[r2SCAN] single O vacancy in the near-interface region of an amorphous SiO2/(010)-oriented β-Ga2O3 structure, distance to interface 1 = 4.3 Å, in a-SiO2, Si coordination number 2 (remark: one site in one model; a nearby site is lower; a lower state of another sort isn't counted; not converged with the cell's size; the same calculation in HSE06 missed its lab check): (+2/0) CTL referenced to the VBM of β-Ga2O3 = 1.39 eV
[HISS] V_O–H complex near the a-Al2O3/β-Ga2O3(-201) interface, distance from interface 2 into the amorphous Al2O3: 0.7 Å (remark: one site in one model; the passivant doesn't stay bonded at the defect; its depth differs with its charge; the same calculation in HSE06 missed its lab check): (+3/+1) CTL referenced to the VBM of β-Ga2O3 = 4.14 eV